DFT results

| Crystal | Case | Theory | Remark | Calculated harmonic O-H stretch frequency [cm⁻¹] | O–H bond length [Å] | Bader charge on H [e] |
|---|---|---|---|---|---|---|
| H_i defect in amorphous In-Ga-Zn oxide, cation ratio In:Ga:Zn = 10:1:1 | charge -1, as a hydroxyl whose O is bonded to In at 2.10 Å, In at 2.18 Å, with the next O 2.39 Å from H | r²SCAN | a learned potential made the glass; this method's wavenumbers just missed their lab check | 3699 | 0.969 | 0.59 |
| interstitial H in amorphous In-Ga-Zn oxide (In:Ga:Zn = 1:2:1) | charge +1, as a hydroxyl whose O is bonded to Ga at 1.89 Å, Ga at 2.05 Å, with the next O 1.65 Å from H | r²SCAN | a learned potential made the glass; this method's wavenumbers just missed their lab check | 2995 | 1.001 | 0.62 |
| H interstitial in amorphous In-Ga-O (In:Ga = 2:1) | charge +1, as a hydroxyl whose O is bonded to In at 2.19 Å, In at 2.23 Å, In at 2.40 Å, with the next O 2.24 Å from H | r²SCAN | a learned potential made the glass; this method's wavenumbers just missed their lab check | 3513 | 0.980 | 0.60 |
| H_i defect in amorphous In-Ga-Zn oxide, cation ratio In:Ga:Zn = 3:1:2 | charge -1, as a hydroxyl whose O is bonded to Zn at 2.02 Å, In at 2.24 Å, with the next O 1.86 Å from H | r²SCAN | a learned potential made the glass; this method's wavenumbers just missed their lab check | 3349 | 0.985 | 0.57 |
| interstitial H in amorphous In-Ga-Zn oxide (In:Ga:Zn = 2:1:1) | charge +1, as a hydroxyl whose O is bonded to In at 2.10 Å, In at 2.17 Å, In at 2.48 Å, with the next O 1.65 Å from H | r²SCAN | a learned potential made the glass; this method's wavenumbers just missed their lab check | 2989 | 1.001 | 0.63 |
| H interstitial in amorphous In-Ga-O (In:Ga = 1:5) | charge +1, as a hydroxyl whose O is bonded to Ga at 1.88 Å, Ga at 1.88 Å, with the next O 2.02 Å from H | r²SCAN | a learned potential made the glass; this method's wavenumbers just missed their lab check | 3626 | 0.971 | 0.63 |
| H_i defect in amorphous In-Ga-Sn oxide, cation ratio In:Ga:Sn = 4:1:1 | charge -1, as a hydroxyl whose O is bonded to Sn at 2.05 Å, In at 2.30 Å, with the next O 1.8 Å from H | r²SCAN | a learned potential made the glass; this method's wavenumbers just missed their lab check | 3306 | 0.986 | 0.60 |
| interstitial H in amorphous InGaZnO4 (cooled at 3 K/ps) | charge +1, as a hydroxyl whose O is bonded to Zn at 2.01 Å, In at 2.28 Å, In at 2.30 Å, with the next O 2.0 Å from H | r²SCAN | a learned potential made the glass; this method's wavenumbers just missed their lab check | 3356 | 0.987 | 0.61 |
| H interstitial in amorphous In-Ga-O (In:Ga = 3:1) | charge -1, as a hydroxyl whose O is bonded to In at 2.19 Å, In at 2.26 Å, In at 2.26 Å, with the next O 1.93 Å from H | r²SCAN | a learned potential made the glass; this method's wavenumbers just missed their lab check | 3510 | 0.977 | 0.59 |
| H_i defect in amorphous In-Ga-Zn oxide, cation ratio In:Ga:Zn = 4:2:3 | charge +1, as a hydroxyl whose O is bonded to Zn at 2.02 Å, Zn at 2.03 Å, In at 2.45 Å, with the next O 2.06 Å from H | r²SCAN | a learned potential made the glass; this method's wavenumbers just missed their lab check | 3563 | 0.973 | 0.55 |
| interstitial H in amorphous In-Ga-Zn oxide (In:Ga:Zn = 1:3:6) | charge +1, as a hydroxyl whose O is bonded to Zn at 2.03 Å, Zn at 2.17 Å, In at 2.28 Å, with the next O 1.86 Å from H | r²SCAN | a learned potential made the glass; this method's wavenumbers just missed their lab check | 3318 | 0.987 | 0.61 |
| H_i defect in amorphous In-Ga-Zn oxide, cation ratio In:Ga:Zn = 3:2:1 | charge +1, as a hydroxyl whose O is bonded to Ga at 1.97 Å, Zn at 2.13 Å, In at 2.28 Å, with the next O 1.62 Å from H | r²SCAN | a learned potential made the glass; this method's wavenumbers just missed their lab check | 2942 | 1.003 | 0.62 |